Calculated properties

DFT (PBEsol) gives Mg4IrPdIn2 (space group P-6m2, hexagonal) a formation energy of -0.36 eV/atom.
DFT (PBEsol) gives a manganese-on-tin substitution (MnSn) in hexagonal Ti3Sn (doped with 25% manganese) an electronic DOS in a window of about ±0.4 eV centered on the Fermi energy of 1.251 states/eV per atom, a spin polarization around the Fermi energy of 5.42 %, a net spin magnetic moment per cell of 4.053 Bohr magnetons and a largest single-site spin moment (m_max) of 3.265 Bohr magnetons.
vdW-DF-cx predicts that a rhodium-on-tantalum substitution (RhTa) in rock-salt tantalum(IV) carbide (1 out of 16) (remark: doubtful: it includes the strain energy of another functional's geometry) has a substitution energy E_sub of 4.07 eV.
HISS predicts that the (11-20) surface of Mg3Ga (space group P-6m2) (9.5 Å film) has a computed bandgap of 0.00 eV.
DFT (PBEsol) gives the (100) surface of Ga2Al5N7 (space group C2/m, monoclinic) (9.1 Å thick layer) (remark: doubtful: the cells may differ in a second way, such as a distortion that only some of them made, so their differences needn't come from the stated change) an electron affinity of 2.98 eV.
DFT (PBEsol) predicts that Ag2ZnSiS4 (space group Pmn21, orthorhombic) has an electron effective mass of 0.19 m0.
hybrid DFT (HSE06) gives Cd3ZnS3Se (space group Cm, monoclinic) a closest atom–atom distance of 2.378 Å.
HSEsol gives an arsenic-on-silicon substitution (AsSi) (next to 4 Co and 6 Si) in MoRuCoSi3 (space group R3m, rhombohedral) (1 out of 18) (remark: doubtful: the cell isn't fully relaxed) an electronic DOS in a window of about ±0.4 eV centered on the Fermi energy of 0.242 states/eV per atom.
DFT (PBEsol) predicts that Sr4PSbI2 (space group P2/m, monoclinic) has a bulk modulus K of 28 GPa.
SevenNet-0+D3(BJ) (machine-learned potential) gives CsRb3Li4Si2O8 (space group P1, triclinic) a vt (polycrystal) of 2.486 km s⁻¹ and a Debye temperature derived from elastic moduli of 337.9 K.
r²SCAN+SOC gives Ta2BP (space group P63/mmc, hexagonal) an electronic DOS in a window of about ±0.2 eV centered on the Fermi energy of 0.199 states/eV per atom.
AM05 gives a neutral nickel vacancy (VNi) in MoRu2Ni (space group P4/mmm, tetragonal) (supercell of 32 atoms) an electronic DOS in a window of about ±0.4 eV centered on the Fermi energy of 0.922 states/eV per atom.
DFT (r2SCAN) predicts that the (11-20) surface of SrCa2Zn2Si2 (space group R-3m, rhombohedral) (8.3 Å thick layer) has a workfunction of 3.11 eV.
DFT (r2SCAN) predicts that CuCd2InS4 (space group I-42m) has an atomic volume of 23.2 Å^3/atom.
DFT (r2SCAN) predicts that Ca2LaFe3O9 (space group P-3m1) has an atomic volume of 11.0 Å^3/atom.
DFT (LDA) predicts that a neutral magnesium vacancy (VMg) in MgPd3O6 (space group Cmmm, orthorhombic) (supercell of 40 atoms) (remark: doubtful: the moment doesn't fit the electron count, so bands are partly filled on this k-mesh) has a net spin magnetic moment per cell of 0.693 Bohr magnetons and a largest single-site spin moment (m_max) of 0.081 Bohr magnetons.
hybrid DFT (HSE06) gives a neutral hydrogen vacancy (VH) (site 1 of 4) in Cs2NH5 (space group Cm, monoclinic) (supercell of 32 atoms) a computed widest band gap in the vicinity of the Fermi level of 2.577 eV, a computed highest occupied to lowest unoccupied eigenvalue gap of 0.908 eV, a net spin magnetic moment per cell of 1 Bohr magnetons and a largest single-site spin moment (m_max) of 0.028 Bohr magnetons.
DFT (r2SCAN) predicts that a tin-on-indium substitution (SnIn) in InAlBi2 (space group I-42d, tetragonal) (1 out of 8) has a lattice parameter along the a axis of 6.597 Å, a c lattice constant of 13.06 Å, a mean distance between the dopant and its 4 nearest neighbours of 2.972 Å and a relative change in volume per atom of 0.819 %.
DFT (r2SCAN) gives CaScPt2Al (space group I-4m2, tetragonal) a formation energy of -1.12 eV/atom.
DFT (LDA) predicts that SrZnIn3 (space group Fmm2) has an electronic DOS in a window of about ±0.4 eV centered on the Fermi energy of 0.313 states/eV per atom.
DFT (PBEsol) predicts that a hydrogen-on-oxygen substitution (HO) (4-fold site) in CaSc2MoO6 (space group R3, rhombohedral) (1 out of 24) has a net spin magnetic moment per cell of 9 Bohr magnetons.
HSEsol gives Nb5CrMn4 (space group P4/mmm, tetragonal) an electronic DOS in a window of about ±0.2 eV centered on the Fermi energy of 0.305 states/eV per atom, a spin polarization around the Fermi energy of -32.47 % and a largest single-site spin moment (m_max) of 1.690 Bohr magnetons.
PBEsol+D3 predicts that the (100) surface of Ca2ZnNAs (space group P21/m, monoclinic) (6.3 Å thick layer) has an ionization energy of 2.01 eV.
vdW-DF-cx gives a magnesium-on-sodium substitution (MgNa) in NaGaSi (space group P-3m1, trigonal) (1 out of 18) (remark: doubtful: it includes the strain energy of another functional's geometry) a substitution energy E_sub of 0.81 eV.